First-principles data

Sn substituting for Ru at the Σ3 (111)[1-10] symmetric tilt grain boundary in CsCl-type RuAl (1.62 solute atoms per nm²) was studied in DFT (r2SCAN) (remark: the solute's site lies off the boundary plane), where its shortest Sn-Ru distance equals 2.50 Å, its shortest Sn-Al distance equals 2.69 Å, its Bader charge of the Sn solute equals -0.45 e and its expansion normal to the boundary, relative to the clean one equals 0.13 Å.